r²SCAN run on orthorhombic BiVO4 (bismuth vanadate) (space group Pnna) (remark: elastically unstable) finished: elastic stiffness C44 = 51.9 GPa, elastic stiffness C55 = -8.9 GPa, elastic stiffness C66 = 27.8 GPa
r²SCAN run on orthorhombic ordered AgSn0.5Ge0.5S2 (space group Ama2) finished: Ag-site Vzz = 13.7 ×10²¹ V/m², Ag quadrupolar asymmetry parameter ηQ = 0.79, Sn-site Vzz = 5.65 ×10²¹ V/m², Sn quadrupolar asymmetry parameter ηQ = 0.57, Ge-site Vzz = -3.11 ×10²¹ V/m², Ge quadrupolar asymmetry parameter ηQ = 0.71
r²SCAN run on K3Li2PtF9 (space group P-3m1) finished: m* of holes parallel to the (001) plane = 8.4 m0
r²SCAN run on tetragonal La3AuZn2 intermetallic (space group P4/mmm) finished: volume-normalized absorption cross section of a small nanosphere in water (400–700 nm) = 23 μm²/μm³, volume-normalized absorption cross section of a small nanosphere in water (700–1350 nm) = 5.2 μm²/μm³